DFT results

Al1 Br1 S1 [C2/m] by HSE06+D3 -> lowest Γ-point phonon frequency excluding acoustic modes (imaginary reported as negative) 42.25 cm⁻¹
In2Ga2AlSb5 [I-4m2] by r2SCAN meta-GGA -> hole effective mass (harmonic mean over directions) 0.069 m_e, shear modulus (VRH average) 28.19 GPa, aggregate Young's modulus Y (VRH) 71.06 GPa, C11 91.98 GPa, C12 19.20 GPa
Bi2 Hg1 In1 P2 [Pm] by PET-OMat-S (machine-learned potential) -> shear modulus (VRH average) 10.25 GPa, aggregate Young's modulus Y (VRH) 27.67 GPa, Poisson's ratio (Voigt–Reuss–Hill average) 0.350, polycrystalline longitudinal sound velocity 2.324 km/s, transverse acoustic velocity v<sub>T</sub> in polycrystalline form 1.117 km/s, Debye temperature from elastic wave velocities 125.0 K
Ca2SiGe3O10 [P-1] by HISS (remark: doubtful: it includes the strain energy of another functional's geometry) -> mixing energy relative to CaGe<sub>2</sub>O<sub>5</sub> and CaSi<sub>2</sub>O<sub>5</sub> in the C2/c structure 26.71 meV/atom
Mg1 Rh2 W1 [P4/mmm], (100) in-plane biaxial strain of +4.5%, no out-of-plane cell relaxation by PET-OMAD-S (machine-learned potential) -> lowest Γ-point phonon frequency excluding acoustic modes (imaginary reported as negative) 116.4 cm⁻¹
As1 Ga1 In1 N1 [Pmn2<sub>1</sub>], (001) biaxial strain, ε = -3% by DFT (PBEsol) -> density of electronic states g(E) within roughly 0.2 eV on either side of the Fermi level 0.036 states/eV per atom, ΔE vs. the undeformed cell 13.37 meV/atom, avg. in-plane stress (+ = tension) -3.934 GPa
Ti5In [P-62m] by r2SCAN meta-GGA -> average volume per atom 17.9 Å³/atom
Cu2 Rb2 Se1 Te1 [P-6m2] by r2SCAN+D3(BJ) (remark: doubtful: it includes the strain energy of another functional's geometry) -> enthalpy of formation -0.70 eV/atom
As1 O4 Sb1 [I4<sub>1</sub>/a] by DFT-LDA -> bulk elastic modulus 155 GPa
S1 Se3 Sn1 Zr1 [P3m1], at a pressure of 1.5 GPa by HSE06+D3 -> average volume per atom 24.1 Å³/atom
Al1 Pd2 Pt1 [Fmmm] by PET-MAD-S 1.6 (machine-learned potential) -> bulk elastic modulus 173 GPa
As1 Co1 Te1 [Pmn2<sub>1</sub>] by SevenNet-0 (machine-learned potential) (remark: without LO-TO splitting) -> top zone-centre optical mode 228 cm⁻¹
Sc1 Y2 Zn1 [P4/mmm] by DFT (PBEsol) -> density of electronic states g(E) within roughly 0.2 eV on either side of the Fermi level 1.370 states/eV per atom, average electron speed at the Fermi level 2.130 10⁵ m/s, shear modulus (VRH average) 29.41 GPa, aggregate Young's modulus Y (VRH) 74.55 GPa, C11 92.98 GPa, C12 29.35 GPa
Ba2CoAgC [P4/mmm], at 3 GPa by HSE06 hybrid DFT -> average volume per atom 23.7 Å³/atom
orthorhombic Ta<sub>3</sub>N<sub>5</sub>, (010) biaxial strain, ε = +1.5% by PET-OMAD-S (machine-learned potential) -> ΔE vs. the undeformed cell 7.512 meV/atom, avg. in-plane stress (+ = tension) 6.136 GPa
Al4 Au3 Ca2 Pt3 [Cmmm] by r2SCAN+D3(BJ)-ATM (remark: doubtful) -> density of electronic states g(E) within roughly 0.4 eV on either side of the Fermi level 0.419 states/eV per atom